Calculated properties

Hg3VS2F6 [C2/m] by r2SCAN+U+rVV10 (remark: without LO-TO splitting) => top zone-centre optical mode 614 cm^-1
LaTaO4 [C2/c] by r2SCAN => vibrational free energy at 50 K 63 meV atom⁻¹, vibrational free energy at 100 K 61 meV atom⁻¹, vibrational free energy at 200 K 51 meV atom⁻¹, vibrational free energy at 298 K 32 meV atom⁻¹, vibrational free energy at 600 K -61 meV atom⁻¹, vibrational free energy at 1000 K -240 meV atom⁻¹
FeAs3O9 [Cc], at 300 K by r2SCAN+U => median MFP of heat-carrying phonons 34 nm, median speed of heat-carrying phonons 2.6 km/s, median lifetime of heat-carrying phonons 12 ps
BiMgTeO6 [P-31c] by HSE06 + spin-orbit coupling => S_undoped(300 K) with DOS scattering 2 μV/K, S_undoped(600 K) with DOS scattering 8 μV/K, S_undoped(900 K) with DOS scattering 19 μV/K
icosahedral boron arsenide (B6As), electrons as charge carriers by r2SCAN + spin-orbit coupling => thermopower S with 1e+18 carriers/cm³ at room temperature -483 μV/K, thermopower S with 1e+19 carriers/cm³ at room temperature -288 μV/K, thermopower S with 1e+20 carriers/cm³ at room temperature -119 μV/K, thermopower S with 1e+21 carriers/cm³ at room temperature -33 μV/K
TiV2O4 [Fd-3m] by PBEsol+U => high-frequency dielectric constant ε_∞ 7.99, ε_0 − ε_∞ 3.79, n 2.83, refractive index anisotropy (Δn) 0.000, normal-incidence reflectance below the band gap 0.228, α_el 12.7 Å³ per formula unit
MgCdSe2 [Pmc21] by r2SCAN => refractive index for light polarized along the a axis 2.262, refractive index n_b (E ∥ b) 2.253, index of refraction for c-polarized light 2.273
mu-Nb6Co7 [R-3m], at 600 K by r2SCAN (remark: metallic, and in good metals electrons carry most of the heat; the lattice part leaves out scattering by electrons, so may be too high) => κ_L,a 5.6 W/m·K, κ_L,b 5.6 W/m·K, lattice thermal conductivity κ_l in the c direction 4.5 W/m·K
Ca4MgSe5 [R-3m] by r2SCAN+rVV10 => maximum phonon frequency 293 cm^-1, highest LO phonon frequency at Γ 293 cm^-1, average phonon frequency 157 cm^-1, Debye temperature from the mean phonon frequency 302 K, maximum phonon gap 0 cm^-1, E_ZPE 29.2 meV atom⁻¹
Na2PdP2O7 [C2/c] by r2SCAN => electron Fröhlich coupling constant 7.11, hole Fröhlich parameter α_h 8.33, effective LO phonon energy ħω_LO 59 meV
Si3As4 [P-43m], electrons as charge carriers by r2SCAN + spin-orbit coupling (remark: The undoped crystal's own electrons and holes change the coefficient by 10 μV/K or more up to 10¹⁸ per cm³ at 600 K and up to 10¹⁹ at 900 K, and the second set's often at heavier doping and lower temperature too. Those values hang on the gap, and on giving electrons and holes the same relaxation time. r2SCAN usually makes a gap too narrow. HSE06 gives these bands a gap of 0.92 eV) => (PF/τ)_max (300 K) 7.6 ×10¹⁰ W/(m K² s), (PF/τ)_max (600 K) 21 ×10¹⁰ W/(m K² s), (PF/τ)_max (900 K) 41 ×10¹⁰ W/(m K² s)
PdGeO4 [C2/m], electrons by HSE06 + spin-orbit coupling => thermopower S with 1e+18 carriers/cm³ at 600 K -679 μV/K, thermopower S with 1e+19 carriers/cm³ at 600 K -480 μV/K, thermopower S with 1e+20 carriers/cm³ at 600 K -284 μV/K, thermopower S with 1e+21 carriers/cm³ at 600 K -116 μV/K